Computed values

When CIN (R3m) (P = 1 GPa) is calculated with MN15-L, the electron effective mass is 0.72 m_e. We ran HSE06 on ilmenite-type ZnSiO3 (uniaxial strain ∥ [0001]: +3.6%, transverse dimensions constant) and found that its electron effective mass is 0.36 m_e. We ran AK13 on BaSrScNbO6 (R3) (remark: doubtful) and found that its electron effective mass is 0.85 m_e. We ran EV93 on BiSbOTe2 (Cmc2_1) and found that its electron effective mass is 0.18 m_e. We ran PBEsol on PbBrCl (Cmmm) (on the lattice of CaBrCl) and found that its electron effective mass is 0.26 m_e. When RbNaPb2P2 (P3m1) is calculated with LDA, the electron effective mass is 0.24 m_e. When MgZnO2 (Cm) (+1.6% biaxial strain in the (001) plane) is calculated with PBEsol, the electron effective mass is 0.25 m_e. When SrPdSb2O6 (R3) is calculated with vdW-DF2, the electron effective mass is 1.27 m_e. When Ge5Si2 (R3m) (P = 3 GPa) is calculated with LAK, the electron effective mass is 0.28 m_e. We ran HSE06 on BaMgSn2O6 (R3) and found that its electron effective mass is 0.31 m_e. When Ca2SOCl2 (C2) is calculated with rev-vdW-DF2 (remark: doubtful), the electron effective mass is 0.71 m_e. When argyrodite Li6PO5Br is calculated with r2SCAN, the electron effective mass is 0.58 m_e. We ran TM on In2Al3N5 (C2/m) (under biaxial strain of +2% in the (001) plane, other dimensions fixed) and found that its electron effective mass is 0.19 m_e. When YZrSbO6 (P312) is calculated with PBEsol, the electron effective mass is 0.50 m_e. When HfO3 (Cmcm) (ε_biax = -0.5% in the (010) plane) is calculated with optB88-vdW, the electron effective mass is 1.00 m_e. We ran r2SCAN on V2O5 (Pbam) and found that its electron effective mass is 1.01 m_e. We ran HSE06+D3 on GaBN2 (P-6m2) and found that its electron effective mass is 0.81 m_e. We ran GLLB-SC on CsBrCl2 (P63/mmc) (+3% biaxial strain in the (0001) plane, other dimensions held) and found that its electron effective mass is 2.22 m_e. When Li2Ti7Nb6O30 (P3) is calculated with r2SCAN (remark: doubtful), the electron effective mass is 2.10 m_e. We ran r2SCAN on Co4P6N12S (I-43m) (remark: not the ground state) and found that its electron effective mass is 2.09 m_e. We ran GFN1-xTB (tight binding) on WSe2 (P-6m2) (remark: doubtful: it relaxed to a cell whose proportions differ from the given one's by over 8%) and found that its electron effective mass is 0.61 m_e. We ran rSCAN on MgZnTe2O8 (P2) and found that its electron effective mass is 0.32 m_e. When CO2 (P42/mnm) (at 1.5 GPa) is calculated with SCAN+rVV10, the electron effective mass is 0.78 m_e. When 2H-WTe2 (P63/mmc) (at 1 GPa) is calculated with LDA, the electron effective mass is 0.36 m_e. We ran r2SCAN on Cu4Sc4Se7S (Imm2) (on the lattice of Cu4In4Se7S) (remark: doubtful) and found that its electron effective mass is 1.15 m_e. We ran WC on ZrSiC2 (P6_3mc) and found that its electron effective mass is 0.46 m_e. We ran LDA on TaNbO5 (Pm) (under biaxial strain of +2.4% in the (001) plane, other dimensions fixed) (remark: doubtful) and found that its electron effective mass is 0.42 m_e. When 2H-ScCuO2 (under uniaxial strain of +1.5% in the [0001] direction) is calculated with r2SCAN, the electron effective mass is 1.09 m_e. When AsN2F5 (Immm) is calculated with TASK, the electron effective mass is 1.68 m_e. When Lu2TaNbN4O2 (Pm) is calculated with HSE06, the electron effective mass is 1.50 m_e. We ran PBEsol on Rb3RhH6 (Fm-3m) (P = 1.5 GPa) and found that its electron effective mass is 0.53 m_e. We ran r2SCAN+rVV10 on SnSi4O9 (C2) (remark: doubtful) and found that its electron effective mass is 1.41 m_e.